Simulation summary

compound	symmetry	case	theory	remark	result
orthorhombic Hg2GeO4	#70	H in an interstitial position, host decomposition products as atomic reservoirs	r2SCAN+rVV10 with HSE06 band edges	-	formation energy (charge +1, Fermi level at VBM) -1.10 eV; formation energy (charge 0, Fermi level at VBM) 1.14 eV
hexagonal CuDy3GeSe7	#173	antisite Dy on the Ge sublattice, in the growth environment that most promotes this defect	r2SCAN with HSE06 band edges	-	E_form (E_F at midgap) 2.13 eV
Ti3Al0.75Ga0.25	#194	statistically disordered mixed crystal	DFT-r2SCAN	-	average titanium–aluminum nearest-neighbour (NN) separation 2.85 Å; average titanium–gallium nearest-neighbour (NN) separation 2.84 Å
orthorhombic SnAl4O7	#31	Sb substitutional on Sn, in the growth environment that most promotes this defect	r2SCAN with HSE06 band edges	further charges may be stable	E_form (E_F at midgap) 1.50 eV
hexagonal AlK3Cs6Sb4 (0001)	#194	terminated by a half layer of Cs over Sb, from the bulk band edges	DFT-HSE06	-	ionisation energy 2.48 eV
smithsonite (ZnCO3)	#167	In substitutional on Zn, in the growth environment that most promotes this defect	r2SCAN with HSE06 band edges	further charges may be stable	formation energy (charge +1, Fermi level at VBM) -2.73 eV
MgZn3O4	Cm	(010) surface, ending in MgZn3O4 over MgZn3O4	DFT-r2SCAN	-	surface energy σ 1.26 J/m2
orthorhombic ZnHoCsTe3	#63	Zr substitutional on Ho	r2SCAN+rVV10 with HSE06 band edges	4f levels left out	(+/0) charge transition level above the VBM 1.16 eV; (+/0) charge transition level below the CBM 0.91 eV; (0/-) charge transition level above the VBM 1.87 eV; (0/-) charge transition level below the CBM 0.20 eV
monoclinic AlGa3N4	#6	H in an interstitial position	r2SCAN with HSE06 band edges	-	(+/-) charge transition level above the VBM 2.87 eV; (+/-) charge transition level below the CBM 0.85 eV
monoclinic Au3RuLa4 (100)	#6	terminated by La over Ru and, on the other side, terminated by LaAu over Au	DFT-r2SCAN	-	surface energy averaged over both terminations 0.87 J/m2; mean direction-averaged surface stress (tensile positive) 1.2 N/m
monoclinic Pd2SrF6	#12	-	r2SCAN+rVV10	-	area-normalized exfoliation energy 19.3 meV/Å^2; layer exfoliation energy (ΔE_exf) 55 meV/atom; exfoliation energy E_exf referenced to a more stable stacking sequence 20.5 meV/Å^2; monolayer ionization energy 6.99 eV
rhombohedral IrO3 (11-20)	#167	terminated by 3 O over 2 Ir	DFT-r2SCAN	-	work function 6.79 eV